Formula & Space group & System & Theory & Remark & Result \\
\hline
FeCo5 & Cmmm & (010) face, 15.8 Å thin film & DFT-r2SCAN & - & magnetization M 1.99 μB/atom \\
CaLaPTe & R3m & (11-20) face, 6.5 Å thin film & DFT-r2SCAN & - & surface energy 1.00 J m-2 \\
Sr2Pd4Sn3As & P-4m2 & - & DFT-r2SCAN & - & a 4.634 angstrom; c-axis length 10.56 angstrom \\
W2Mo3Se10 & Cm & - & r2SCAN+D3(BJ) & - & a 24.69 angstrom; length of lattice vector b 3.303 angstrom; c-axis length 7.547 angstrom; crystallographic density Dx 7.802 g/cm^3; ⟨dNN⟩ 2.524 angstrom; angle β between the conventional lattice vectors a and c 91.47 deg \\
Mo3VS6Se2 & P-6m2 & neutral point defect Mo_S (site 2 of 3), 36-atom cell, chemical potentials of the pure elements & DFT-r2SCAN & doubtful: it includes the strain energy of another functional's geometry & ΔEf 4.92 eV \\
Fe13Ga3 & Amm2 & - & DFT-r2SCAN & - & a 8.190 angstrom; length of lattice vector b 5.689 angstrom; c-axis length 8.298 angstrom; crystallographic density Dx 8.032 g/cm^3; ⟨dNN⟩ 2.472 angstrom; avg. distance from Ga to its 14 NNs 2.685 angstrom \\
B2 ScZn & Pm-3m & (110) surface, 11.7 Å film & SevenNet-l3i5 (machine-learned potential) & - & surface energy 0.85 J m-2 \\
HfTi3Si2C6 & P3m1 & - & DFT-r2SCAN & - & a 3.287 angstrom; c-axis length 16.18 angstrom \\
Ge6TeSeS4 & Cm & - & rev-vdW-DF2 & doubtful & harmonic average of the effective mass of holes over crystal directions 0.170 m_0 \\
In3Al2B3P8 & P222 & - & DFT-r2SCAN & - & harmonic average of the effective mass of holes over crystal directions 0.261 m_0 \\
BaSr3Ca4Sn4 & Pm & - & DFT-PBEsol & doubtful: the gap is so narrow that the bands may be inverted & harmonic average of the effective mass of holes over crystal directions 0.334 m_0 \\
Bi2Sb2SeTe5 & C2/m & neutral point defect V_Sb, 40-atom cell, chemical potentials of the pure elements & r2SCAN+D3(BJ) & doubtful: it includes the strain energy of another functional's geometry & ΔEf 2.29 eV \\
NbV4W5 & P4/mmm & (110) face, 8.7 Å thin film & HSEsol & - & WF 5.01 eV \\
NiVO4 & Imma & point defect Mo_V, site fraction 1/6 & r2SCAN+rVV10 & doubtful: it includes the strain energy of another functional's geometry & substitution energy 0.75 eV \\
InGaAl2P4 & I-4 & - & HISS & - & calculated largest energy gap near the Fermi level 2.648 eV; calculated E_LUMO − E_HOMO 2.648 eV \\
Pb4S3Se & Fmm2 & neutral point defect V_Se, 32-atom cell, chemical potentials of the pure elements & DFT-PBEsol & - & ΔEf 1.99 eV \\